When an O atom (neighbours Zn at 1.90 Å (which has 3 O), Zn at 1.96 Å (4 O), In at 2.15 Å (6 O), In at 2.35 Å (6 O)) in non-crystalline InGaZnO4 (melt-quench model no. 8, without defects, 1 eV smearing, energy calibration from the experimental ZnO peak position) is calculated with r2SCAN with a full core hole (remark: such values missed their lab check; a learned potential made the glass), the O K-edge onset energy (σ = 0.25 Mb) is 531.99 eV, the center of gravity of the O K-edge absorption from 528 to 548 eV is 538.46 eV, the O K-edge XANES peak energy (peak 1 of 4) is 533.5 eV, the position of the 2nd of 4 oxygen K-edge absorption peaks is 537.1 eV, the O K-edge XAS peak energy E_peak (3rd of 4) is 541.4 eV and the 4th peak energy in O K-XANES (of 4 peaks) is 546.0 eV. We ran PBE0-D3(BJ)//ωB97X-D3(BJ) on the gas-phase dissociative electron attachment e⁻ + ZnMe(SiCl3) → ZnMe + SiCl3⁻ (remark: not checked against measurements) and found that its thermodynamic threshold energy at 0 K is 0.20 eV. When the reaction O-AlMe2* + H2O2 → O-AlMe(OMe)* + H2O (oxidant's insertion; following O-H* + AlMe3 → O-AlMe2* + CH4; the grafted Al is bonded to one O and one OH of the surface) on (0001)-oriented α-Al2O3 with a hydroxylated surface, 15.3 bridge-bonded OH per nm² (1.37 nm² simulation cell) is calculated with r2SCAN+rVV10 (remark: not checked against measurements), the adsorption energy before reaction (negative if bound) is -0.85 eV, the energy of the separated products relative to the separated reactants is -4.04 eV, the energy of reaction from isolated reactants to isolated products, at the best site identified is -4.19 eV, the E(adsorbed products) − E(separated reactants), before desorption is -4.79 eV and the E_des of the gaseous product is 0.76 eV. We ran r2SCAN ΔSCF on r2SCAN+rVV10 geometries on a Si atom (in SiH2; bonded to 2 H, and to 3 W of the surface) of the adsorbed product of the step SiH4 → SiH3* + H* on W(110) (clean surface) (at a coverage of 0.88/nm²) (remark: not checked against measurements; the product may have lower forms) and found that its ΔBE(Si 2p3/2) vs. Si bonded to 4 H in gas-phase SiH4, after adding the work function Φ of the adsorbate-free surface is -2.52 eV, its initial-state contribution to ΔCEBE(Si 2p3/2) w.r.t. Si bonded to 4 H in an isolated SiH4 molecule, with the work function φ of the adsorbate-free slab added is 1.22 eV and its core-hole screening part of ΔEB(Si 2p3/2) relative to Si coordinated by 4 H in SiH4(g), with the adsorbate-free work function Φ added is -3.74 eV. We ran one-shot HSE06 on r2SCAN+rVV10 orbitals and geometries on a free-standing (011) film of 8 cation layers cut from polar orthorhombic (Pca21) HfO2 (polar axis c, with 1 × (O replaced by N on the positive face and H⁺ added on the negative face) per 37 Å² cell) (remark: this method missed its lab check; sensitive to the arrangement of H; the k-mesh can miss a band edge) and found that its bulk-referenced ionization potential of the positively polarized surface is 7.21 eV and its bulk-referenced ionization potential of the negatively polarized surface is 6.92 eV. We ran LC-ωPBE-D3(BJ)/SMD//B3LYP-D4 on the two-HF pathway for Si–N cleavage of the silicon nitride model cluster Si(NH2)2F-NHSiH3 in water (3 extra explicit H2O, [preassociated etchant] = 1 M, associative mechanism) (remark: this method missed its lab check) and found that its ΔG_TS4 relative to the sum of the isolated reactants (transfer of 2 H, T = 25 °C) is -70.2 kJ mol⁻¹, its ΔG of adduct intermediate IM4 with respect to the separate reactants at 25 °C is -82.3 kJ mol⁻¹, its G_rel of the 5th TS (Si-N bond scission, T = 25 °C, referenced to separated reactants) is -55.8 kJ mol⁻¹ and its ΔGPC relative to isolated reactants (T = 25 °C) is -141.7 kJ mol⁻¹. When H_O in rutile titanium(IV) oxide [P42/mnm] (each chemical potential set to the energy per atom of the pure element) is calculated with HSE06 (remark: not checked against measurements), the E_form (EF at midgap) is 2.74 eV, the defect charge state q (EF at midgap) is 1 e, the formation energy in the +1 charge state with the Fermi level at the valence band maximum is 1.04 eV and the formation energy in the 0 charge state with the Fermi level at the valence band maximum is 4.15 eV. We ran PBEsol on Mg-doped, O-deficient tetragonal ZrO2 (P42/nmc) with Mg on 3.12% of cation sites and compensating vacancies on 1.56% of O sites (-2% biaxial strain relative to the polar phase's (001) plane, lowest-energy orientation for this phase, one Zr31MgO63 SQS cell) (remark: not checked against measurements) and found that its average high-frequency dielectric constant ε∞ is 5.52. When a MoS2-on-WS2-on-MoS2 trilayer whose bottom, middle and top layers occupy AbA, BcB and CaC sites (atomic planes listed from the bottom, A/B/C for anions, layers strained to share one in-plane unit cell) is calculated with rev-vdW-DF2 with spin-orbit coupling (remark: not checked against measurements), the valence-band maximum (VBM) at Γ vs. vacuum above the slab is -5.557 eV, the layer 1 contribution to the VBM (layers counted from the bottom) is 14 %, the layer 2 contribution to the VBM (layers counted from the bottom) is 63 %, the layer 3 contribution to the VBM (layers counted from the bottom) is 22 %, the EC(K) − E_vac,top is -4.547 eV and the contribution of layer 1 from the bottom to the conduction band minimum is 100 %. When the reaction Zr-O + H2O → Zr-OH + H-O of one molecule with one Zr-O bond in amorphous ZrSiO4 (at one 1.99 Å bond picked as typical, with the attacked Zr bonded to 8 O, and the leaving O to 1 Si and 1 Zr at an angle of 160° to the bond) is calculated with PBE0-D3(BJ) on r2SCAN+rVV10 geometries (remark: barely checked against measurements; a learned potential made the glass; other bonds change too; probably about 0.2 eV too low, to judge by coupled cluster on molecules; the search is unsure in glasses with a metal; the attacked bond doesn't fully break; a higher saddle may lie on the way), the saddle-point energy (isolated molecule + pristine glass taken as zero) is 1.56 eV. We ran r2SCAN+rVV10 on the reaction [C6H17N2Si]* + Mo(NtBu)2(NMe2)2 → NMe2* + [C6H17N2Si]Mo(NtBu)2(NMe2)* (Mo(NtBu)2(NMe2)2 = bis(tert-butylimido)bis(dimethylamido)molybdenum) at a full inhibitor layer of bis(dimethylamino)dimethylsilane (bound by SiMe2(NMe2)2 → SiC6H17N2* + ½ H2; 2.0 per nm²) on bare Mo(110) slab (1.54 nm² periodic slab model) (remark: not checked against measurements; a higher saddle may lie on the way; from a constrained structure, not a true saddle) and found that its ΔE‡ relative to the separated reactants is 2.57 eV and its reaction barrier from the adsorbed state is 3.34 eV. We ran one-shot HSE06 on r2SCAN+rVV10 orbitals and geometries on a free-standing (100) film of 6 cation layers cut from antipolar orthorhombic (Pbca) Hf0.5Zr0.5O2 (indexed on a 10.0 × 5.2 × 5.1 Å cell, Hf and Zr in alternate planes, with 1 × (O replaced by 2 F) on each face per 27 Å² cell) (remark: not checked against measurements; the k-mesh can miss a band edge) and found that its ionisation energy (mean of both faces) is 9.73 eV, its EA (average of both surfaces) is 3.87 eV and its calculated energy gap (counting any surface states) is 5.86 eV. When the crystal surface cut parallel to the (4 4 -1) plane of cubic ruthenium monoaluminide (RuAl) [Pm-3m] (vicinal of (110), no reconstruction, lowest-energy step termination at mid-range μ in PBEsol, lowest CN = 7 (Al), Al step excess of +0.5 atoms per period over bulk and terrace contributions) is calculated with LDA on rescaled PBEsol geometries (remark: not checked against measurements), the electron work function is 4.90 eV. When the gas-phase dissociative electron attachment e⁻ + ReO2Cl2 → ReO2Cl⁻ + Cl is calculated with CCSD(T)//ωB97X-D3(BJ) (remark: not checked against measurements; some of this molecule's thresholds have a large triples correction), the thermodynamic threshold energy at 0 K is 0.69 eV. When c-[CH(SiCl3)CHCHCHCH] adsorbed on NbSi2(10-12) with Si termination is calculated with RPBE//rev-vdW-DF2 (remark: the same calculation in rev-vdW-DF2 missed its lab check), the adsorption energy E_ads (negative = bound) is -0.03 eV and the formation energy relative to HCl(g), SiH4(g), CH4(g) and H2(g) is 4.49 eV. We ran scalar-relativistic ωB97M-V on an isolated pair of neutral As and W atoms (lowest electronic state found, relative to the separate atoms) (remark: not checked against measurements; lacks spin-orbit coupling, which matters here) and found that its E_int at R = 1 Å is 186.7 eV, its E_int at R = 1.1 Å is 118.6 eV, its E_int at R = 1.2 Å is 76.22 eV, its E_int at R = 1.3 Å is 48.66 eV, its E_int at R = 1.4 Å is 30.47 eV and its E_int at R = 1.5 Å is 18.29 eV. When MoOClBr⁺ → O⁺ + MoClBr in the gas phase is calculated with ωB97M-V//ωB97X-D3(BJ) (remark: not checked against measurements), the E_diss at 0 K is 11.06 eV. We ran ωB97M-V//ωB97X-D3(BJ) on the reactant complex of the gas-phase oxidative addition W(CO)5 + NH3 → WH(NH2)(CO)5 (singlet) (remark: not checked against measurements) and found that its H − H(separated reactants) at 298 K is -132.6 kJ mol⁻¹. We ran HSE06 on V_N–V_Si in sinoite (disilicon dinitride oxide) (most favourable atomic arrangement for each defect charge) (remark: the supercell may bias an open shell's anisotropy; not checked against measurements) and found that its strain derivative of the formation energy in charge state 0 under tensile biaxial strain in the (001) plane is -34 meV/% and its strain coefficient of the formation energy for uniaxial stress along [100], tension positive, charge state q = 0 is -77 meV/%. We ran ωB97M-V//ωB97X-D3(BJ) on the RuH⁻ + F dissociation channel of isolated RuHF⁻ (remark: not checked against measurements; spin-contaminated) and found that its E_diss at 0 K is 5.67 eV. We ran r2SCAN+rVV10 on a Hf atom (in C7H12HfNO2; bonded to 2 O, N and 5 C, and to O of the surface) of the adsorbed product of the step O-Hf(C5H5)(NMe2)2* + H2O2 → O-Hf(C5H5)(NMe2)(OOH)* + HNMe2 (earlier: HfCp(NMe2)3 binds at O-H and loses NMe2 as HNMe2) on α-cristobalite SiO2(101) slab with single (Q3) silanols at a coverage of 4.9 nm⁻² (at a coverage of 0.61/nm²) (remark: the product may have lower forms) and found that its height z (z = 0 at the top heavy atom of the adsorbate-free surface) is 1.6 Å. When an isolated neutral K–Pb atom pair (lowest-energy state found, with respect to the isolated atoms) is calculated with scalar-relativistic Hartree-Fock (remark: not checked against measurements), the E_int at R = 0.3 Å is 8969.7 eV, the E_int at R = 0.35 Å is 6054.5 eV, the E_int at R = 0.4 Å is 4197.0 eV, the E_int at R = 0.45 Å is 2985.3 eV, the E_int at R = 0.5 Å is 2184.4 eV and the E_int at R = 0.6 Å is 1251.9 eV. We ran rev-vdW-DF2 on N(CH3)3 adsorbed on Al-terminated γ-TiAl(110) (remark: this method missed its lab check) and found that its adsorption energy E_ads (negative = bound) is -1.06 eV and its ΔEf (vs. CH4(g), NH3(g), H2(g)) is 1.56 eV. When the reaction Si-Si + H2O → Si-OH + H-Si of one molecule with one Si-Si bond in silicon-rich hydrogenated amorphous silicon nitride (SiN:H) with 13% H (modelled as Si52N56H16) (at the bond with the lowest transition state found) is calculated with rev-vdW-DF2 on r2SCAN+rVV10 geometries (remark: barely checked against measurements; the glass is a bond-switching model; probably about 0.2 eV too low, to judge by coupled cluster on molecules), the barrier height from the molecule's lowest-energy configuration adjacent to the bond is 0.96 eV. When gaseous Y(MeCp)3⁻ (doublet, anion of: tris(methylcyclopentadienyl)yttrium) is calculated with ωB97X-D3(BJ) (remark: more diffuse functions might bind the anion more), the zero-point energy is 9.096 eV. We ran LAK on orthorhombic NbRuP [Pnma] (r²SCAN geometry, b < a < c setting) and found that its G/A (ballistic) across (111) is 0.194 ×10¹⁵ S/m². When the step edge parallel to [1-10] between (110) terraces of cubic metallic silver (Ag) [Fm-3m] (non-reconstructed (7 7 -1) vicinal slab, 1 ML step height, 14.2 Å terrace width) is calculated with LDA on rescaled PBEsol geometries (remark: the same calculation in r2SCAN+rVV10 missed its lab check; not converged with the slab's thickness or the k-mesh; the unreconstructed terrace may be unstable against steps), the step energy per repeat unit along the edge is -20 meV and the ledge energy per unit length is -7.0 meV/Å. We ran ωB97M-V/SMD//B3LYP-D4 with 12 explicit outer waters on the reaction of [Sb(OH)4]⁻ with C2H5NO2 in water to give [Sb(C2H4NO2)(OH)3]⁻ and H2O (ligand, in any protonation state: glycinate) (remark: not checked against measurements, and ωB97M-V/SMD's mean absolute error on binding constants is 1.8 log units) and found that its decimal logarithm of the equilibrium constant K at 25 °C is 1.3 and its ΔG° of reaction at 25 °C is -7.4 kJ mol⁻¹. We ran optB88-vdW//rev-vdW-DF2 on CH3NCH2 adsorbed on Si-terminated tetragonal MoSi2(112) precovered with 1.6 N(CH3)2 per nm² (1.24 nm² cell) (remark: the same calculation in rev-vdW-DF2 missed its lab check on clean surfaces) and found that its adsorption energy E_ads (negative = bound) is -1.61 eV and its shift in adsorption energy vs. the clean surface (positive if weaker) is 0.05 eV. When gaseous WOBr2 (N2 bath gas at 100 Pa, reactant at 10 Pa) is calculated with unimolecular rate theory on ωB97M(2)//PBE0-D3(BJ) (remark: the same calculation in ωB97M-V missed its lab check on main-group rates; a ground state's spin is unsure), the log10(k_max / s⁻¹) for total one-step unimolecular decomposition at 100 °C, with k_max an upper bound is -40.5, the log10(k_max / s⁻¹) for total one-step unimolecular decomposition at 200 °C, with k_max an upper bound is -29.3, the log10(k_max / s⁻¹) for total one-step unimolecular decomposition at 300 °C, with k_max an upper bound is -22.1 and the log10(k_max / s⁻¹) for total one-step unimolecular decomposition at 400 °C, with k_max an upper bound is -17.1. We ran transition-state theory on ωB97M-V//r2SCAN+rVV10 with a CCSD(T) cluster correction on the etch step (*Si)3SiF + HCl(g) → (*Si)2SiClF + *SiH (HCl breaking the Si-Si back bond) on Si(111):H with one H per top Si (in-plane supercell area: 1.15 nm2) (remark: r2SCAN+rVV10 missed its lab check on barriers) and found that its log10 of the rate per empty site in s⁻¹ for gas-phase reactant at 1 Torr crossing the barrier at 25 °C is -28.3, its log10 of the rate per empty site in s⁻¹ for gas-phase reactant at 1 Torr crossing the barrier at 250 °C is -14.9, its log10 of the rate per empty site in s⁻¹ for gas-phase reactant at 1 Torr crossing the barrier at 600 °C is -7.6, its log10 k (k in s⁻¹) at 25 °C, starting from the adsorbed state is -22.1 and its log10 k (k in s⁻¹) at 250 °C, starting from the adsorbed state is -7.5. When the reaction CH3* + H* → CH4(g) (recombinative desorption) at two bonded surface atoms (Al-CH3 and N-H) on otherwise clean GaN(10-10) (1.32 nm² cell) is calculated with RPBE//r2SCAN+rVV10 (remark: not checked against measurements), the E_rxn to fully separated products is 1.06 eV.